DFT-r2SCAN gives an O atom (bonded to 3 Hf at 2.07 to 2.16 Å; 4.0 Å from the defect's centre; 4.4 Å into the monoclinic HfO2(010) from the electrode's outer plane) at C on O's site (1.4 Å outside the electrode's outer plane) in a stack of monoclinic-phase HfO$_2$(010) between two W(110) electrodes (remark: one small model of the interface; atoms move off their sites) a ground-state Bader charge of O of -1.35 e and an increase in electron population on the core-hole atom from states within about 1 eV of the Fermi energy of 0.00. DFT-r2SCAN gives the yttrium–hydrogen complex (Y$_{\mathrm{Ge}}$–H$_{\mathrm{i}}$) in alpha-quartz GeO$_2$ (P3$_1$21) (charge 0) a Bader atomic charge at a single O site (distance to defect centre: 1.1 Å) of -1.31 e, a Bader atomic charge at a single O site (distance to defect centre: 2.2 Å) of -1.29 e, a Bader atomic charge at a single Ge site (distance to defect centre: 2.7 Å) of 2.51 e, a Bader atomic charge at a single O site (distance to defect centre: 2.8 Å) of -1.31 e, an average Bader charge of 2 O atoms 3.1 Å from the defect center (lower-valued of 2 types at that distance) of -1.29 e and a net Bader charge of one oxygen atom located 3.1 Å from the center of the defect, for the higher-valued of 2 kinds of site there of -1.25 e. r²SCAN on r²SCAN+rVV10 geometries gives a surface O atom (bonded to Hf, and to Hf of the adsorbate; accepting an H bond from O; level with the adsorbate-free surface's top heavy atom) beside the adsorbed product of the step O-Hf(NMe2)3* + O → O-Hf(NMe2)2(NMeCH2)* + OH (earlier: Hf(NMe2)4 binds at O-H and loses NMe2 as HNMe2) on hydroxylated monoclinic HfO$_2$(-111) surface (2.3 terminal OH/nm², 2.3 bridging OH/nm²) (coverage 0.76 per nm²) (remark: the product may have lower forms) a ground-state Bader charge of O of -1.25 e and a Bader charge of O with the core hole (hole charge included) of -0.75 e. r²SCAN on r²SCAN+rVV10 geometries gives a surface O atom (bonded to Ti, and to Mg of the adsorbate; 0.3 Å below the adsorbate-free surface's top heavy atom) beside the adsorbed product of the step O-H* + MgCp2 → O-Mg(C5H5)* + CpH on hydroxyl-covered anatase TiO$_2$(001) with a terminal OH density of 4.7 × 10¹⁴ cm⁻² (coverage 0.78 per nm²) (remark: the real surface's full reconstruction is left out; the product may have lower forms) a ground-state Bader charge of O of -1.11 e and a Bader charge of O with the core hole (hole charge included) of -0.69 e. DFT-r2SCAN gives the scandium–silicon complex (Sc$_{\mathrm{Hf}}$–Si$_{\mathrm{Hf}}$) in HfZrO$_4$ (Pc) (polar orthorhombic phase, Hf and Zr in alternate (001) planes, charge -1) a net Bader charge of one oxygen atom located 3.7 Å from the center of the defect, for the higher-valued of 2 kinds of site there of -1.26 e, a Bader atomic charge at a single O site (distance to defect centre: 3.8 Å) of -1.32 e, a Bader atomic charge at a single Hf site (distance to defect centre: 4.4 Å) of 2.65 e and a Bader atomic charge at a single Zr site (distance to defect centre: 5.2 Å) of 2.66 e. r²SCAN on r²SCAN+rVV10 geometries gives a surface O atom (bonded to 2 Zr, and to Si of the adsorbate; 0.1 Å below the adsorbate-free surface's top heavy atom) beside the adsorbed product of the step O-H* + SiH(NMe2)3 → O-SiH(NMe2)2* + HNMe2 on hydroxylated monoclinic ZrO2(-111), with 4.5 bridging OH per nm² (coverage 0.75 per nm²) (remark: the product may have lower forms) a ground-state Bader charge of O of -1.54 e and a Bader charge of O with the core hole (hole charge included) of -0.90 e. r²SCAN on r²SCAN+rVV10 geometries gives an O atom (in ClMoO2; bonded to Mo, and to Zn of the surface) of reacted MoO2Cl2 (split into ClMoO2 (on O and Zn) and Cl (on Zn)) on bare wurtzite ZnO(10-10) (coverage 0.75 per nm²) (remark: other products may be lower) a ground-state Bader charge of O of -0.99 e, a Bader charge of O with the core hole (hole charge included) of -0.65 e and a Bader electrons gained by the adsorbate upon core-hole creation (overestimates the charge transfer) of 0.47. DFT-r2SCAN predicts that Sc on Ti's site next to Sc on Ti's site in tetragonal SrTiO3 (I4/mcm) (charge 0, atom: O with 2 Sc at 1.98 to 2.02 Å and 2 Sr at 2.47 to 2.56 Å, 2.0 Å from the defect) has a ground-state Bader charge of O of -1.40 e and a Bader charge difference Δq of O (defective minus pristine crystal) of -0.09 e. DFT-r2SCAN gives B on Si's site next to interstitial K in α-quartz SiO2 (P3221) (charge 0) a Bader atomic charge at a single O site (distance to defect centre: 3.2 Å) of -1.63 e, a Bader atomic charge at a single Si site (distance to defect centre: 3.3 Å) of 3.23 e, a Bader atomic charge at a single O site (distance to defect centre: 3.3 Å) of -1.62 e, a Bader atomic charge at a single O site (distance to defect centre: 3.7 Å) of -1.63 e, a Bader atomic charge at a single Si site (distance to defect centre: 3.9 Å) of 3.23 e and a Bader atomic charge at a single Si site (distance to defect centre: 4.0 Å) of 3.23 e. r²SCAN on r²SCAN+rVV10 geometries gives a surface O atom (bonded to 4 Mg, and to Hf of the adsorbate; 0.4 Å above the adsorbate-free surface's top heavy atom) beside intact adsorbed Hf(NEtMe)4 on bare, unpassivated (100) MgO (coverage 0.71 per nm²) a ground-state Bader charge of O of -1.61 e and a Bader charge of O with the core hole (hole charge included) of -0.94 e. r²SCAN on r²SCAN+rVV10 geometries predicts that an O atom (in C3NiO3; bonded to C; O-C 1.17 Å; one of 2 alike) of the adsorbed product of the step Ni(CO)4 → Ni(CO)3* + CO* on clean Rh(111) surface (coverage 1.01 per nm²) (remark: the product may have lower forms) has a ground-state Bader charge of O of -1.12 e, a Bader charge of O with the core hole (hole charge included) of -0.73 e and a Bader electrons gained by the adsorbate upon core-hole creation (overestimates the charge transfer) of 0.89. r²SCAN on r²SCAN+rVV10 geometries gives an O atom (bonded to C, and to Si of the surface; O-C 1.33 Å, O-surface Si 1.71 Å; one of 2 alike) of intact adsorbed dicobalt hexacarbonyl tert-butylacetylene on clean (0001) surface of β-Si$_3$N$_4$ (coverage 0.67 per nm²) (remark: the surface is metastable, as it has a lower form; partly dissociated, with a bond stretched by over 18%; at best metastable, as a reacted form is lower; a bond of the surface opens; less sure, as electrons probably drifted into a level that the hole pulls down) a Bader charge of O with the core hole (hole charge included) of -0.81 e and a Bader electrons gained by the adsorbate upon core-hole creation (overestimates the charge transfer) of 0.34. DFT-r2SCAN predicts that the gallium–nitrogen complex (Ga$_{\mathrm{Al}}$–N$_{\mathrm{O}}$) in alpha-Al$_2$O$_3$ (charge +3, atom: O with 1 N at 1.49 Å and 3 Al at 1.86 to 2.18 Å, 1.5 Å from the defect) has a ground-state Bader charge of O of -1.08 e and a Bader charge difference Δq of O (defective minus pristine crystal) of 0.60 e. DFT-r2SCAN predicts that the fluorine–zirconium complex (F$_{\mathrm{O}}$–Zr$_{\mathrm{Y}}$) in cubic Y$_2$O$_3$ (Ia-3) (charge 0, on the Y site with 6 O at 2.25 to 2.33 Å) has a Bader atomic charge at a single O site (distance to defect centre: 2.1 Å) of -1.47 e, a Bader atomic charge at a single O site (distance to defect centre: 2.3 Å) of -1.47 e, a Bader atomic charge at a single O site (distance to defect centre: 2.5 Å) of -1.44 e, a Bader atomic charge at a single O site (distance to defect centre: 2.7 Å) of -1.45 e, a Bader atomic charge at a single Y site (distance to defect centre: 2.8 Å) of 2.22 e and a Bader atomic charge at a single Y site (distance to defect centre: 2.9 Å) of 2.21 e. r²SCAN on r²SCAN+rVV10 geometries predicts that a surface O atom (bonded to 2 H and Al; donating 2 H bonds to O; level with the adsorbate-free surface's top heavy atom; O-Al 1.79 Å) beside reacted acetic acid (split into C2H3O2 (on Al) and H (on O)) on (0001) face of AlN with three quarters of its outermost aluminum atoms bound to OH and the remainder to H$_2$O (coverage 1.00 per nm²) (remark: the slab has an unscreened polarization field; the surface is metastable, as it has a lower form; other products may be lower) has a ground-state Bader charge of O of -1.48 e and a Bader charge of O with the core hole (hole charge included) of -0.88 e. DFT-r2SCAN gives K on Sn's site next to a vacancy of O in α-SnO (P4/nmm) (charge +1) an O Bader charge averaged over 2 atoms located 2.4 Å from the center of the defect of -1.31 e, a Bader atomic charge at a single Sn site (distance to defect centre: 3.0 Å) of 1.25 e, a Sn Bader charge averaged over 2 atoms located 3.1 Å from the center of the defect of 1.25 e, an O Bader charge averaged over 2 atoms located 3.1 Å from the center of the defect of -1.31 e, a Bader atomic charge at a single O site (distance to defect centre: 3.2 Å) of -1.32 e and a Sn Bader charge averaged over 2 atoms located 3.8 Å from the center of the defect of 1.31 e.